Calculated properties

r²SCAN with HSE06 band edges run on rhombohedral BaSb2B2O7 in R32 finished: p-type doping limit above the VBM = 1.67 eV, n-type pinning energy below the conduction band minimum = 0.03 eV
r2SCAN run on (031) triclinic La4Zr3O12 surface in P-1, outermost layer La4Zr3O12, subsurface La4Zr3O12, from the bulk band edges finished: ionization potential (IP) = 5.30 eV
r²SCAN+rVV10 with HSE06 band edges run on tetragonal ordered SrSe0.75S0.25 in P4/mmm, nitrogen on the selenium site (N_Se), 2g site at (0, 0, 0.25) finished: trap level Et − Ev (0/+) = 0.38 eV, trap depth Ec − Et (0/+) = 2.72 eV, trap level Et − Ev (-/0) = 1.46 eV, trap depth Ec − Et (-/0) = 1.64 eV
r²SCAN+rVV10 with HSE06 band edges run on tetragonal PrOBr in P4/nmm, magnesium on the praseodymium site (Mg_Pr), in the growth regime where the defect forms most readily finished: defect formation energy at the valence band maximum (q = +1) = 2.84 eV, defect formation energy at the valence band maximum (q = 0) = 3.01 eV, defect formation energy at the valence band maximum (q = -1) = 3.72 eV
r²SCAN+rVV10 run on (110) tetragonal MgCdZn2Se4 surface in I-42m, outermost layer Zn2Se2, subsurface MgCdSe2, from the bulk band edges finished: electron affinity = 4.37 eV
r2SCAN run on (001) orthorhombic TbAl4 surface in Imma, outermost layer 2 Al, subsurface TbAl finished: surface energy γ = 1.32 J/m2
r²SCAN with HSE06 band edges run on zircon-type LuVO4 in I41/amd, vanadium vacancy defect (Va_V) (remark: further charges may be stable) finished: trap level Et − Ev (2-/-) = 3.72 eV, trap depth Ec − Et (2-/-) = 0.76 eV, trap level Et − Ev (3-/2-) = 3.83 eV, trap depth Ec − Et (3-/2-) = 0.65 eV, trap level Et − Ev (4-/3-) = 3.97 eV, trap depth Ec − Et (4-/3-) = 0.51 eV
HSE06 run on (001) monoclinic Ca2InOsO6 surface in P21/c, outermost layer O, subsurface 2 Ca, from the bulk band edges finished: ionization potential (IP) = 4.33 eV
HSE06 run on (100) monoclinic SiP2O7 surface in P21/c, outermost layer 2 O, subsurface O and O, from the bulk band edges finished: electron affinity = 2.02 eV
r²SCAN with HSE06 band edges run on monoclinic Bi2MgO4 in C2/m, chlorine on the oxygen site (Cl_O), on the 4i (0.38, 0, 0.55) site finished: PL band width W(300 K) for hole capture by the 0 state = 0.62 eV
r²SCAN with HSE06 band edges run on tetragonal Ag4SiO4 in P42/n, silver vacancy defect (v_Ag), chemical potential limit: equilibrium with host decomposition phases (remark: further charges may be stable) finished: defect formation energy E^f for a mid-gap Fermi level = 1.04 eV
HSE06 run on double perovskite La2ZnPtO6, europium on the lanthanum site (Eu_La) finished: trap level Et − Ev (-/0) = 2.74 eV, trap depth Ec − Et (-/0) = 0.61 eV